Mn$_{2}$V$_{3}$O$_{8}$ [C2/m, monoclinic] | r2SCAN+U | electric field gradient (EFG) V$_{zz}$ at manganese nuclei -2.72 ×10²¹ V/m² | η of the EFG at Mn 0.11 | unsigned quadrupole coupling constant (QCC) of Mn 21.7 MHz | highest ν$_{NQR}$(Mn) 6.51 MHz
Ca3SnCl8 [R-3m] | r2SCAN+rVV10 shifted to the HSE06 gap | static refractive index n(0) 1.81 | high-frequency relative permittivity 3.28 | refractive index at 589 nm 1.86 | optical anisotropy Δn in the long-wavelength limit 0.072 | birefringence Δn at 589 nm 0.077 | Abbe coefficient 26
Pb$_{2}$InBr$_{5}$ [P2$_{1}$/c, monoclinic] | r2SCAN+rVV10 | electron mass in a direction 7° away from the perpendicular to the b–c plane 0.47 m_0 | electron effective mass in a direction tilted 7 degrees from the c axis 0.79 m_0 | b-axis electron effective mass 1.3 m_0
K3LaBi2Te6 [C2/m] | r2SCAN+rVV10 | mean K Bader volume 22.7 Å³ | mean La Bader volume 23.9 Å³ | mean Bi Bader volume 26.7 Å³ | mean Te Bader volume 50.0 Å³
CsRbAuSb [P21/m] | r2SCAN+rVV10 | computed lowest direct bandgap including spin-orbit interaction 1.15 eV
Ca$_{3}$NiAl$_{3}$Si$_{2}$ [P$\bar{6}$2m, hexagonal] | DFT-r2SCAN | interband contribution to ε$_{2}$ at 3 eV 15 | interband contribution to ε$_{2}$ at 5 eV 5.9
CsC$_{2}$N$_{7}$O$_{6}$ [P$\bar{1}$, triclinic] | DFT-r2SCAN | mean Bader effective charge Q$_{B}$ of Cs 0.93 e | mean Bader effective charge Q$_{B}$ of C 0.84 e | mean Bader effective charge Q$_{B}$ of N -0.01 e | mean Bader effective charge Q$_{B}$ of O -0.43 e
Ba$_{2}$SiS [Cmcm, orthorhombic] | r2SCAN+rVV10 | real dielectric function ε$_{1}$(633 nm) 6.2 | imaginary part of the dielectric function at 633 nm 4.4